DFT results

Al1 N1, Ti_Al-Hᵢ complex, charge -1, Cs symmetry, local vibrational mode: the 3rd highest of 3 / RPBE at r2SCAN's lattice / mode frequency (harmonic) 1204 1/cm
α-AlF3(01-12) at its sixfold site, ligand transfer F* + SiCl(CH3)3 → Cl* + SiF(CH3)3, which hands Cl to a top Al atom (originally bonded to 6 F), 1.92 nm² cell / r2SCAN+rVV10 (remark: not checked against measurements; the product has a lower form) / overall reaction energy, separated reactants to separated products 0.72 eV / reaction energy of the product desorption step 1.50 eV
theta-TaN, diffusion of N-site S via N vacancies, path: the lowest for long-range travel within one plane / r2SCAN (remark: not checked against measurements) / E_m 5.03 eV
diamond cubic Si (space group Fd-3m), Te on Si's site next to Zn on Si's site, charge +1, spin 1/2, about Cs symmetry, nucleus: Zn with 3 Si at 2.32 to 2.39 Å and 1 Te at 2.69 Å, part of the defect, 2.39 Å from the atom with the most spin / PBEsol on HSE06 geometries (remark: probably depends on the cell's size; the sign means little, as η is near 1) / zinc-67 nuclear quadrupole coupling constant (NQCC) -31.7 MHz
Pt(111), with a quarter layer of O in fcc hollows (2×2), C atom (in C9H9O3Ru; bonded to O and Ru) of the adsorbed product of the step Ru(dmbd)(CO)3 → C9H9O3Ru* + H* (Ru(dmbd)(CO)3 dissociates at a C-H bond of one of the diene's methyls; dmbd = 2,3-dimethylbutadiene), coverage 0.94 per nm² / RPBE ΔSCF on r2SCAN+rVV10 geometries (remark: not checked against measurements; the program warned about the relaxation's electronic state; the product may have lower forms) / C 1s core-level shift (work function of the adsorbate-free surface added) with respect to C bound to O and Ru in gaseous Ru(dmbd)(CO)₃ -0.98 eV
β-ZrF₄(100) + 1 ZrF₄ unit, reaction Zr* + 4 F* + 4 CF3COOH(g) → Zr(CF3COO)4(g) + 4 HF(g) at the added Zr atom (originally bonded to 6 F), 1.54 nm² cell / ωB97M-V//r2SCAN+rVV10 (remark: r2SCAN+rVV10 missed its lab check on which materials etch) / energy of the overall reaction per atom removed 2.76 eV
the aqueous cleavage of the Si-O bond of SiF3-OSi(OH)3 (a cluster model of SiO2) by water (helped by F⁻), 3 further explicit waters, etchant at 1 mol/L, associative path / ωB97M-V/SMD//B3LYP-D4 (remark: this method missed its lab check) / Gibbs energy ΔG of the post-reactive complex relative to the reactants at infinite separation (25 °C) -19.9 kJ mol⁻¹
the gas-phase ligand exchange NbBr5 + SiH2Cl2 → NbHBr4 + SiHBrCl2 / transition-state theory with Eckart tunneling on PBE0-D3(BJ)//ωB97X-D3(BJ) (remark: not checked against measurements) / log₁₀ of the second-order rate constant (cm³ molecule⁻¹ s⁻¹) in the infinite-pressure limit at 100 °C -22.9 / log₁₀ of the second-order rate constant (cm³ molecule⁻¹ s⁻¹) in the infinite-pressure limit at 200 °C -21.3 / log₁₀ of the second-order rate constant (cm³ molecule⁻¹ s⁻¹) in the infinite-pressure limit at 300 °C -20.3 / log₁₀ of the second-order rate constant (cm³ molecule⁻¹ s⁻¹) in the infinite-pressure limit at 400 °C -19.5
bare Al(111), C atom (in C2H5; bonded to 2 H and C, and to Al of the surface) of reacted GaEt3 (split into C4H10Ga (on Al) and C2H5 (on Al)), coverage 0.91 per nm² / r2SCAN on r2SCAN+rVV10 geometries (remark: other products may be lower) / Bader charge on C in the ground state -0.62 e / atoms-in-molecules (AIM) charge on C with the core vacancy present and its charge counted -1.31 e / Bader electrons gained by the adsorbate upon core-hole creation (overestimates the charge transfer) 0.50
In₂O₃ in non-crystalline form, reaction In-O + NH3 → In-NH2 + H-O of one molecule with one In-O bond, lowest found in a search over such bonds / r2SCAN+rVV10 (remark: barely checked against measurements; a learned potential made the glass; probably about 0.2 eV too low, to judge by coupled cluster on molecules; the search is unsure in glasses with a metal) / transition state energy E_TS (referenced to the free gas and pristine glass) 0.70 eV
HfO₂/SiO₂/Si₀.₅Ge₀.₅(001) (channel strained to Si), O atom (bonded to 3 Hf at 1.97 to 2.27 Å; 3.6 Å into the amorphous HfO2 from the SiO2/HfO2 interface nearest the channel's lower face) in a stack / HSE06 ΔSCF (remark: atoms' shifts narrowly missed their lab check; one small model of the interface; the alloy is an ordered stand-in; includes this model's interface dipole) / O 1s binding energy shift with respect to the average peak position within the amorphous SiO₂ on the upper surface of the channel -1.38 eV
V_N carrying 2 extra H atoms near the Si₃N₄/Si(001) heterointerface, 2.1 Å into the amorphous Si3N4 from interface 1 / HISS (remark: one site in one model; one charge is only metastable; the passivant doesn't stay bonded at the defect; the defect moves or rebonds away from this site; the same calculation in HSE06 missed its lab check) / thermodynamic transition level ε(+3/+2) relative to the Si valence band maximum 1.77 eV